At the RPBE ΔSCF on r2SCAN+rVV10 geometries level, a C atom (bonded to 2 H, C and Si) of intact adsorbed (3-aminopropyl)triethoxysilane on pristine molybdenum (110) substrate (adsorbed at an areal density of 0.65/nm²) (remark: not checked against measurements) shows a core-level C 1s binding-energy shift (relative to C bonded to 2 H, C and Si in gaseous APTES, after adding the adsorbate-free surface's work function) of -0.17 eV.
According to HSE06, a silicon-on-hafnium antisite defect neighboring a silicon-on-hafnium antisite defect (Si_Hf–Si_Hf) in hafnon (hafnium orthosilicate) (charge +3, spin 3/2, about C1 symmetry, nucleus: O with 1 Si at 1.70 Å and 1 Hf at 2.36 Å, with the most spin) has an oxygen-17 hyperfine interaction tensor eigenvalue closest to zero of 28.6 MHz, an intermediate-magnitude principal value of the ¹⁷O hyperfine tensor of 30.1 MHz, a largest-magnitude principal value of the ¹⁷O hyperfine tensor of -101 MHz and a core contribution to the ¹⁷O Fermi contact term of 37.0 MHz.
According to HSE06 on r2SCAN geometries, an O atom (bonded to 3 Ga; 2.76 Å from the defect) at an O vacancy with one H 2.8 Å away (charge -1; as H on metal; the missing O was bonded to 3 Ga; the metals nearest to the vacant site are Ga at 1.5 Å, Ga at 1.6 Å, Ga at 2.3 Å, Ga at 2.9 Å and Ga at 3.1 Å) in a-Ga-Zn-O (cation ratio Ga:Zn = 5:1) (remark: such values missed their lab check; a learned potential made the glass; metals trap two of the electrons) has a C_Q(¹⁷O) of 6.29 MHz.
At the DD-r2SCAN level, Sn on Si's site next to interstitial C in diamond cubic Si [Fd-3m] (net spin 1 μB at charge +1 and 0 μB at charge 0) (remark: such barriers missed their lab check, and real ones can be far lower) shows a Marcus activation energy for electron capture by the defect in charge state +1 of 1.27 eV and a ΔEb for h⁺ capture (Marcus), initial charge state 0 of 0.12 eV.
At the r2SCAN level, a substitutional nitrogen impurity at the carbon site neighboring a carbon vacancy (N_C–V_C) in 4H-silicon carbide (C(h) and C(k) sites, total magnetization 1 μ_B (q = 0) and 0 μ_B (q = -1)) shows a mass-weighted lattice relaxation ΔQ between the 0 and -1 charge states of 1.22 amu^½ Å and a maximum atomic displacement between charge states 0 and -1 of 0.18 Å.
At the rev-vdW-DF2 level, the band of the antisymmetric Mo-Cl stretch of Cl bonded to Mo and Rh (one mode per cell) at the reacting site after the step MoCl5 → MoCl4* + Cl* on pristine Rh(111) slab (supercell cross-section 1.0 nm²) (remark: the product may have lower forms) shows a d_avg of the bonds involved in the stretching mode of 2.383 Å.
At the r2SCAN level, bulk GaP (F-43m) in which 1.56% of the gallium sites are occupied by silicon (impurity density 3.9×10²⁰ cm⁻³) (non-SOC calculation, ordered array of neutral impurities, host at its undoped r2SCAN lattice constants) (remark: the same calculation in HSE06 missed its lab check; the sampled k-points may miss some valleys) shows a m*e,opt of the undoped host at matched carrier density with jellium compensation of 0.396 m0 and an unscreened ħω_p (undoped host, same electron count, jellium background) of 1.16 eV.
At the HSE06 ΔSCF on r2SCAN geometries level, a Ga atom (with a share of the trapped electrons; neighbours O at 1.86, 1.89 and 1.94 Å; nearest metal Ga at 2.47 Å; 3.79 Å from the defect) at interstitial H (charge -1; as a hydroxyl; nearest metals Zn at 2.4 Å, Zn at 2.5 Å, Ga at 2.6 Å, Zn at 2.7 Å and Ga at 3.2 Å) in a-Ga-Zn-O (cation ratio Ga:Zn = 1:2) (remark: not checked against measurements; a learned potential made the glass; the structure isn't a minimum in HSE06; metals trap two of the electrons, and in HSE06 such forms are almost never as stable as charge +1; includes a lasting rearrangement of the glass; without the cell's charged background, about 0.2 eV higher per unit of positive charge) shows a Ga 2p binding energy relative to the average for gallium in the defect-free film of 0.08 eV.
At the r2SCAN level, an In atom (neighbours O at 2.06, 2.07, 2.15, 2.17 and 2.62 Å; nearest metal Ga at 2.93 Å; 2.51 Å from the defect) at an O vacancy (charge +2; the missing O was bonded to 1 In, 1 Ga and 2 Zn; nearest metals Ga at 2.2 Å, Zn at 2.2 Å, Zn at 2.3 Å, In at 2.5 Å and Zn at 2.9 Å) in amorphous multicomponent oxide with In, Ga and Zn cations in a mole ratio of 1:3:6 (remark: such values missed their lab check, which had only other elements; a learned potential made the glass) shows a C_Q (e²qQ/h) of ¹¹⁵In of -310 MHz and an electric field gradient asymmetry parameter of 0.08.
At the HSE06-D3(BJ)//r2SCAN+rVV10 level, the reaction Sn-O-H* + SiMe3(NMe2) → Sn-O-SiMe3* + HNMe2 (next cycle's ligand exchange; following O-H* + SnCl4 → O-SnCl3* + HCl and then O-SnCl3* + H2O → O-SnCl2(OH)* + HCl and then O-SnCl2(OH)* + H2O → O-SnCl(OH)2* + HCl and then O-SnCl(OH)2* + H2O → O-Sn(OH)3* + HCl; the grafted Sn is bonded to one O and one OH of the surface) on α-cristobalite SiO2(101) surface with 4.9 single silanol groups/nm² (slab area 1.63 nm² per cell) (remark: r2SCAN+rVV10 missed its lab check on barriers; a barrierless path may exist; a higher saddle may lie on the way; the reference surface relaxed to a lower form; the saddle covers only a later part of the step; the starting fragment isn't quite the equation's) shows an ETS − EIS (activation barrier from the start of the path) of 0.71 eV and a relative energy of the TS (separated reactants = 0) of -0.37 eV.
According to ωB97M-V//ωB97X-D3(BJ), gaseous CoCp(CO)(py)⁻ (anion of: carbonyl(cyclopentadienyl)(pyridine)cobalt) (remark: spin-contaminated) has a ground-state multiplicity of 2.
At the PBEsol level, Ru transport along the coincidence interface of Mo(110) with TiN(111), Ti-terminated (14:13 coincidence cell, rotation angle 0.8°, TiN strained by 0.2% and -2.7%) (remark: the same calculation in r2SCAN missed its lab check; an idealized interface; may depend on the cell's width) shows an activation energy difference relative to bulk diffusion, along the easiest direction of 0.13 eV and a Qgb,min − Q_bulk + E_seg of -0.46 eV.
At the r2SCAN level, a substitutional calcium impurity at the gallium site neighboring a lithium interstitial defect (Ca_Ga–Li_i) in β-gallia (charge 0, on the Ga site with 6 O at 1.94 to 2.07 Å, atom: Li with 3 O at 1.74 to 1.80 Å and 3 Ga at 2.36 to 2.51 Å, part of the defect) shows a ground-state q_Bader(Li) of 0.82 e.
According to r2SCAN, Sc impurity in zirconium mononitride (ZrN) [Fm-3m, #225] (chemical-potential range limited by precipitation of the pure elements or by vacancies forming spontaneously, without other compounds as competing phases) (remark: this method missed its lab check) has an equilibrium activation energy for diffusion by the Zr vacancy mechanism, relative to its most stable site (Zr-rich limit) of 6.64 eV and an equilibrium activation energy Q for diffusion via Zr vacancies in the N-rich limit, measured from its lowest-energy site of 4.42 eV.
At the RPBE//rev-vdW-DF2 level, HF adsorbed on the Al-terminated Ni2Al3(10-11) surface (remark: the same calculation in rev-vdW-DF2 missed its lab check on binding energies) shows a G_ads (harmonic), 10 Pa, 200 °C of 0.83 eV, a G_ads (harmonic), 10 Pa, 300 °C of 1.03 eV and a G_ads (harmonic), 10 Pa, 400 °C of 1.23 eV.
At the PBEsol on HSE06 geometries level, a substitutional hafnium impurity at the aluminum site neighboring a substitutional hafnium impurity at the aluminum site (Hf_Al–Hf_Al) in alpha-aluminium oxide [R-3c, #167] (charge +1, spin 1/2, about D3 symmetry, nucleus: Hf with 6 O at 2.01 to 2.15 Å, part of the defect and with the most spin, mean of 2 alike) shows a ∫(ρ↑ − ρ↓) dV over the atom's Voronoi cell of 0.323 electrons.